With HSE06, we obtain for the (100) surface of LaRuPdSi2 [I-4m2] (8.2 Å film) (remark: doubtful) a DOS within ~0.2 eV of EF of 0.344 states/eV per atom.
Calculations on a (100) slab of Hf1 O1 Ti2 [Cmmm] (thickness t = 9.2 Å) with PBEsol yield a DOS within ~0.2 eV of EF of 0.881 states/eV per atom.